Compound  System  Method  Remark  Core-level Al 2p3/2 binding energy (from the vacuum level of the adsorbate-free surface, calibrated to one measured line) [eV]
bare AlN (10-10) substrate  surface Al atom (bonded to 3 N, and to F of the adsorbate; 0.1 Å below the adsorbate-free surface's top heavy atom) beside intact adsorbed octafluorocyclobutane, coverage = 1.08/nm2  HSE06 ΔSCF on r2SCAN+rVV10 geometries  its lab check passed, but had no case like this; its calibration, in a metal, may not carry over  78.37
bare α-Al2O3(1-102)  surface Al atom (bonded to 5 O, and to Cl of the adsorbate; 0.3 Å below the adsorbate-free surface's top heavy atom) beside intact adsorbed SiMe3Cl, coverage 0.82 per nm²  HSE06 ΔSCF on r2SCAN+rVV10 geometries  its lab check passed, but had no case like this; its calibration, in a metal, may not carry over; at best metastable, as a reacted form is lower  79.32